Formula, Case, Method, Remark, Result
"hydroxylated monoclinic HfO2(-111), with 2.3 terminal OH and 2.3 bridging OH per nm²", "reaction O-Ti(OiPr)3* + H2O → O-Ti(OH)(OiPr)2* + iPrOH (co-reactant's ligand exchange; following O-H* + Ti(OiPr)4 → O-Ti(OiPr)3* + iPrOH; the grafted Ti is bonded to two O of the surface), 1.31 nm² cell", HSE06-D3(BJ)//r2SCAN+rVV10, r2SCAN+rVV10 missed its lab check on barriers; the barrier may be largely the molecule's release from another site, "barrier height referenced to the adsorbed state 1.64 eV; apparent activation energy (TS relative to the separated reactants) 0.43 eV; Eb,rev referenced to the adsorbed products 0.13 eV"
"WS₂ (2H polytype, P63/mmc) containing 7.7×10²⁰ C atoms per cm³ on 2.08% of its S lattice sites", "bulk layered compound, periodic impurities in the neutral charge state, lattice vectors from r2SCAN+rVV10 before doping, SOC off", TASK on r2SCAN+rVV10 geometries, not checked against measurements; one dopant per cell can't show mixed charge states, host-band free-carrier density normalised to the dopant density 0.00
In_Al defect near the interface between amorphous Al₂O₃ and the amorphous InGa₃Zn₂O₈ beneath it, "2.3 Å into the amorphous Al2O3 from interface 2, at a site bonded to 4 O, Fermi level at the VBM of amorphous InGa3Zn2O8, against tetragonal In and fcc Al", DFT (r2SCAN), one site in one model; not checked against measurements, E_form(q = +2) 3.53 eV; E_form(q = +1) 3.87 eV; E_form(q = 0) 4.19 eV
In-Zn-O in the amorphous phase (In:Zn at. ratio 1:2), "O atom (bonded to 2 In and 1 Zn; 3.02 Å from the defect) at an O vacancy (charge +2; the missing O was bonded to 2 In and 2 Zn; nearest metals Zn at 2.2 Å, In at 2.5 Å, In at 2.6 Å, Zn at 2.7 Å and Zn at 3.1 Å)", DFT (r2SCAN), "not checked against measurements; a learned potential made the glass; without the cell's charged background, about 0.2 eV higher per unit of positive charge; with the core hole its sign may differ", "O 1s binding energy shift in the initial-state approximation, relative to the O mean in the pristine film 0.23 eV; defect-induced initial-state shift in the O 1s binding energy of the same atom 0.15 eV"
gas-phase ligand exchange SiH(N(CH3)2)3 + Al(CH3)3 → SiH(CH3)(N(CH3)2)2 + Al(N(CH3)2)(CH3)2, -, ωB97X-D3(BJ), -, new Si–C bond length in the first product 1.87 angstrom; Mayer's bond order for the new silicon-carbon bond in the first-listed product 1.13; first product's Hirshfeld charge on silicon 0.40 e; length of the newly formed Al–N bond in the second product 1.78 angstrom; Al–N Mayer bond order in the second product (new bond) 1.14; Hirshfeld charge of the aluminum atom in the second product 0.57 e
"freestanding (100)-oriented Hf₀.₅Zr₀.₅O₂ thin film 6 cation layers thick, cut from the ferroelectric orthorhombic Pca2_1 phase", "polar axis c, Hf and Zr in alternating planes, 1×2 cell, bare, doped with 1 Mg for Hf and 1 O vacancy per 51 Å² cell, dopants in the second cation layer at the face with the lower vacuum level before doping", r2SCAN+rVV10, not checked against measurements, average effective coordination number (ECN) of magnesium atoms 4.8; mean Mg–ligand bond length 2.001 angstrom; mean QTAIM charge of Mg 1.68 e; shortest Mg–vacancy distance d(Mg–V_O) 2.19 angstrom; average change in the vectors between bonded atoms far from any dopant 0.06 angstrom
bare Si(001)-2×1 surface, "reaction GeH3CH3(g) → GeH2CH3* + H* (dissociative adsorption) at neighbouring atoms of two dimers in one row (bare Si and bare Si), 2.36 nm² slab cell", RPBE//r2SCAN+rVV10, not checked against measurements, adsorption energy of the reactant before it reacts (negative values mean binding) 0.01 eV
homogeneous gas-phase protolytic reaction between RhCl₂F and HF producing RhClF₂ and HCl, -, collision-limit rate theory on PBE0-D3(BJ)//ωB97X-D3(BJ), "the same calculation in ωB97M-V missed its lab check on rates; no saddle was found, and the real rate may be far lower", log10 of an upper limit on the rate constant (cm³ molecule⁻¹ s⁻¹) at 100 °C in the high-pressure limit -17.5; log10 of an upper limit on the rate constant (cm³ molecule⁻¹ s⁻¹) at 200 °C in the high-pressure limit -15.8; log10 of an upper limit on the rate constant (cm³ molecule⁻¹ s⁻¹) at 300 °C in the high-pressure limit -14.7; log10 of an upper limit on the rate constant (cm³ molecule⁻¹ s⁻¹) at 400 °C in the high-pressure limit -13.9
the gas-phase protolysis SiH(N(CH3)2)(NH2)2 + NH3 → Si(N(CH3)2)(NH2)3 + H2, -, transition-state theory with Eckart tunneling on ωB97M-V//ωB97X-D3(BJ), this method missed its lab check on rates, log₁₀ of the second-order rate constant (cm³ molecule⁻¹ s⁻¹) in the infinite-pressure limit at 100 °C -34.2; log₁₀ of the second-order rate constant (cm³ molecule⁻¹ s⁻¹) in the infinite-pressure limit at 200 °C -30.1; log₁₀ of the second-order rate constant (cm³ molecule⁻¹ s⁻¹) in the infinite-pressure limit at 300 °C -27.4; log₁₀ of the second-order rate constant (cm³ molecule⁻¹ s⁻¹) in the infinite-pressure limit at 400 °C -25.4
"aqueous PAA oxidation of the Si-C bond of Si(OH)₂F-CH₂SiH₃, cluster model of SiC or SiCO", "3 addl. explicit H2O, 1 M etchant, alt. path (not lowest found), stepwise oxidation", ωB97M-V/C-PCM//B3LYP-D4, "this method missed its lab check; probably too high, as this functional overestimates saddles with a long O-O bond", maximum Gibbs energy rise from the reactants or any minimum to a later transition state at 25 °C 161.4 kJ mol⁻¹
reaction Al(CH3CH(CH2)CH3)3Cl* + ZrCpCl2* → Al(CH3CH(CH2)CH3)2Cl* + Zr(CH3CH(CH2)CH3)CpCl2* on Al-terminated D023-ZrAl3(110), -, optB88-vdW//rev-vdW-DF2, this method puts whole depositions too far uphill, reaction energy at infinite separation of the adsorbed species 0.42 eV
otherwise clean GaN(101̄0) surface, "reaction NH3(g) + Cl* → NH2* + HCl(g) (exchange with a surface group; the molecule's H atom bonds to the surface group's Cl atom, and the rest of the molecule stays on the surface) at a surface Ga atom, H bonded to a neighbouring N, A = 1.32 nm² per cell", transition-state theory on rev-vdW-DF2//r2SCAN+rVV10, not checked against measurements; a higher saddle may lie on the way; the barrier may be largely the molecule's release from another site; the products lie above the transition state, "lg(r/s⁻¹) per free surface site, gas → TS, 1 Torr, 700 °C -2.4; lg(r/s⁻¹) per free surface site, gas → TS, 1 Torr, 900 °C -1.5; lg(r/s⁻¹) per free surface site, gas → TS, 1 Torr, 1100 °C -0.8; lg(k/s⁻¹), adsorbed state → TS, at 700 °C 0.3; lg(k/s⁻¹), adsorbed state → TS, at 900 °C 2.6; lg(k/s⁻¹), adsorbed state → TS, at 1100 °C 4.3"
OH-terminated α-cristobalite SiO₂(101) with 4.9 single Si-OH groups per nm², "band of the Si-O stretch of OH bonded to Ru and Si (mixed with the bend of CH bonded to two C and Ru; one mode per cell) at the reacting site before the step O-Ru(C5H5)* + H2O + H2O → O-Ru(OH)* + CpH + H2O (earlier: RuCp2 binds at O-H and loses Cp as CpH), lateral cell size 1.6 nm²", rev-vdW-DF2, -, ⟨d⟩ of the stretching bonds 1.675 angstrom
AlN, "(Mg_Al–V_Al) defect complex, charge -1, spin 3/2, about Cs symmetry, nucleus: N with 3 Al at 1.86 to 1.89 Å, 3.49 Å from the atom with the most spin, mean of 2 alike", hybrid DFT (HSE06), -, ¹⁴N principal hyperfine coupling constant (smallest in magnitude) -1.58 MHz; intermediate-magnitude principal value of the ¹⁴N hyperfine tensor -1.61 MHz; largest-magnitude principal component of the nitrogen-14 hyperfine interaction 33.1 MHz; part of the ¹⁴N hyperfine constant a_iso due to core-electron spin polarization -11.5 MHz
orthorhombic Hf₀.₅Zr₀.₅O₂ capacitor with TiN(111) electrodes and an excess of 5.6 oxygen atoms per nm², "O atom (bonded to 1 Si at 1.86 Å, 2 Hf at 2.19 to 2.43 Å and 2 Ti at 2.42 to 2.43 Å; bonded to the added Si; 1.3 Å outside the electrode's outer plane that the polarization points towards) at Si on Ti's site (in the electrode's outer plane that the polarization points towards) in a stack", LAK ΔSCF on r2SCAN geometries, atoms' shifts narrowly missed their lab check; one small model of the interface; the oxide has a head-to-head domain wall; the oxide's binding energies are probably too high, Fermi-level-referenced O 1s binding energy (calibrated with one measured line) 532.27 eV
clean (100) surface of TiN, "O atom (bonded to C, and to Ti of the surface; one of 2 alike) of intact adsorbed RuCpEt(CO)2, areal coverage of 0.86 per square nanometer", r2SCAN ΔSCF on r2SCAN+rVV10 geometries, "its lab check passed, but had no case like this", "O 1s BE (vs. EF, one-point calibration to experiment) 532.14 eV"
GaP, "Sb_Ga center, charge -1, spin 1/2, about C3v symmetry, nucleus: P with 4 Ga at 2.36 to 2.37 Å, 6.65 Å from the atom with the most spin, mean of 3 alike", DD-PBE0 on HSE06 geometries, the isotropic part lacks core polarization, A_iso(³¹P) 30.5 MHz; ³¹P anisotropic hyperfine coupling constant b (A∥ = a + 2b) 2.08 MHz
CdTe (F-43m) with Al on 3.12% of the Cd sites (4.5×10²⁰ cm⁻³), "periodic array of neutral dopants, at the undoped r2SCAN+rVV10 lattice, no spin-orbit coupling", DFT (r2SCAN), not checked against measurements; the sampled k-points may miss some valleys, Fermi level relative to the conduction band minimum 0.988 eV
H₂O on MeCp-covered Rh(211) (MeCp coverage 1.7 nm⁻²), simulation cell of 1.78 nm² in the surface plane, rev-vdW-DF2, this method missed its lab check on clean surfaces; the layer rearranges into a lower form than its reference, energy of adsorption (negative = exothermic) -0.54 eV
Si_Al defect near the interface between amorphous Al₂O₃ and the amorphous SiO₂ beneath it, "1.0 Å deep in the a-Al₂O₃ layer measured from interface 2, bonded to 4 O", hybrid DFT (HSE06), one site in one model, "total spin moment in charge state +1 0.00 μ_B; length of the shortest bond formed by the Si atom, with O, charge state +1 1.582 angstrom; IAO charge of the Si atom, charge state +1 1.80 e"
homogeneous gas-phase protolytic reaction between AlH(CH₃)₂ and CH₃CH₂OH producing AlH(CH₃CH₂O)(CH₃) and CH₄, -, ωB97X-D3(BJ), -, new Al–O bond length in the first product 1.70 angstrom; Mayer's bond order for the new aluminum-oxygen bond in the first-listed product 1.16; first product's Hirshfeld charge on aluminum 0.58 e; length of the newly formed H–C bond in the second product 1.10 angstrom; H–C Mayer bond order in the second product (new bond) 1.00
"amorphous multicomponent oxide with In, Ga and Zn cations in a mole ratio of 4:1:1", "In atom (bonded to 6 O at 2.09 to 2.52 Å), undefected host, quenched structure no. 5", DFT (r2SCAN), "such values missed their lab check, which had only other elements; a learned potential made the glass; the sign means little, as η is near 1", ¹¹⁵In quadrupolar coupling constant C_Q -181 MHz; η (EFG) 0.99
parallel bilayer of CdI2-type ZnBr2 on ZrS2 sliding from AbC AbC to AbC BcA stacking, "atomic planes listed from the bottom, A/B/C for anions, layers strained to share one in-plane unit cell", HSE06-D3(BJ) on r2SCAN+rVV10 geometries, not checked against measurements, change in the electrostatic potential rise from the vacuum below to the vacuum above -19.9 mV; 2D switchable OOP polarization (half the absolute change in dipole moment per area) 0.088 pC/m
H₂ on Al/Co-terminated CoAl(110) at an initial Al adatom coverage of 14.3 × 10¹⁴ cm⁻², simulation cell of 0.91 nm² in the surface plane, optB88-vdW//rev-vdW-DF2, the same calculation in rev-vdW-DF2 missed its lab check on clean surfaces; an adsorbed state may be short-lived, energy of adsorption (negative = exothermic) -0.07 eV
SiCl₂(CH₃)₂* → SiCl₂CH₃* + CH₃* on Cu(111), -, harmonic transition-state theory on optB88-vdW//rev-vdW-DF2, the same calculation in rev-vdW-DF2 missed its lab check on barriers, "log10(kf/s⁻¹) at 200 °C -13.6; log10(kf/s⁻¹) at 300 °C -8.9; log10(kf/s⁻¹) at 400 °C -5.6; log10(k_rev/s⁻¹) at 300 °C, per site at unit coverages -3.7; log10 of the probability of reaction per surface impingement from the gas at 300 °C -20.5"
the gas-phase protolysis Hf(N(CH3)2)4 + HCOOH → Hf(N(CH3)2)3(HCOO) + HN(CH3)2, -, ωB97X-D3(BJ), -, "d(Hf-N) for the reacting bond of reactant 1 2.05 angstrom; Mayer bond order of the first reactant's reacting hafnium–nitrogen bond 1.04; atomic charge of Hf in the first reactant from Hirshfeld population analysis 0.70 e; bond distance d(H–O) (reactant 2, reacting bond) 0.97 angstrom; Mayer's bond order for the reacting hydrogen-oxygen bond in the second-listed reactant 0.95"
atomic Ni adlayer on Al-terminated NiAl(100), simulation cell of 1.0 nm² in the surface plane, rev-vdW-DF2, -, WF at 1.0 per nm² 4.38 eV; mean atoms-in-molecules (Bader) net charge per adsorbate at 1.0 per square nanometre -1.74 e; WF at 10.0 per nm² 4.94 eV; mean atoms-in-molecules (Bader) net charge per adsorbate at 10.0 per square nanometre -1.12 e; WF at 12.1 per nm² 4.96 eV; mean atoms-in-molecules (Bader) net charge per adsorbate at 12.1 per square nanometre -1.04 e
"Ru(0001), with a full layer of H in fcc hollows", "C atom (in C16H41HfN4, which has no bond to the surface; bonded to 3 H and C; one of 8 alike) of reacted Hf(NEt2)4 (turned into C16H41HfN4 (with H from the slab, with no bond to the surface)), coverage 0.63 per nm²", RPBE ΔSCF on r2SCAN+rVV10 geometries, not checked against measurements; other products may be lower; the hole is probably overscreened in this small cell, "core-level C 1s binding-energy shift (relative to C bonded to 3 H and C in gaseous Hf(NEt2)4, after adding the adsorbate-free surface's work function) 0.22 eV"
a free-standing (110) film of 4 cation layers cut from rutile (P42/mnm) GeO2, "2×1 cell, with 4 HF taken up on each face per 36 Å² cell", r2SCAN on r2SCAN+rVV10 geometries, not checked against measurements, "specific surface energy (mean of both faces, relative to the crystal and free HF at 0 K) -0.8 J m⁻²; E_rel (refs. bulk P42/mnm rutile and free HF, 0 K) -233.5 meV per cation; E_ads per HF on the clean slab (negative if exothermic) -1.114 eV"
gaseous MoO(OH), name: hydroxooxomolybdenum, binary-encounter-Bethe (BEB) theory on G0W0 levels//ωB97X-D3(BJ), not checked against measurements, Maxwellian electron-impact ionization rate coefficient at Te = 2 eV 4e-16 m³/s; Maxwellian electron-impact ionization rate coefficient at Te = 3 eV 2.6e-15 m³/s; Maxwellian electron-impact ionization rate coefficient at Te = 5 eV 1.4e-14 m³/s; Maxwellian electron-impact ionization rate coefficient at Te = 10 eV 6.7e-14 m³/s
ZrSSe-over-PtSe₂ heterostructure (S-Zr-Se upward) with a top-layer displacement of 5/6 along the long cell diagonal relative to AbC CaB stacking, "sites lettered from the bottom, anions upper-case, strained to a shared lattice, AbC AbC at 1/3", r2SCAN+rVV10, not checked against measurements, "total energy relative to the AbC AbC-stacked bilayer 58.54 meV per unit cell; interlayer distance between facing atomic planes 3.417 angstrom; out-of-plane potential difference (top minus bottom, in vacuum) -135.4 mV"
aqueous-phase reaction of OH⁻ with SiF₃-SiH₂OH (Si cluster model) that breaks the Si-Si bond, "microsolvated by 3 extra waters, 1 mol/L etchant, associative route", ωB97M-V/SMD//B3LYP-D4, this method missed its lab check, "reactant complex (RC) electronic energy relative to infinitely separated reactants -90.5 kJ mol⁻¹; electronic energy ΔE of transition state 1 (hydrogen transfer and Si–O bond formation) referenced to the free reactants -77.8 kJ mol⁻¹; relative electronic energy of the first intermediate (adduct, separated reactants = 0) -160.0 kJ mol⁻¹; electronic energy of the second transition state relative to the separated reactants (Si-O forms, Si-Si breaks and H transfer) -70.8 kJ/mol; relative electronic energy of the second intermediate (bond cleaved, new group at the center, separated reactants set to zero) -107.1 kJ mol⁻¹; ΔE‡ of TS3 for 3 H transfers, measured from the separated reactants -71.4 kJ mol⁻¹"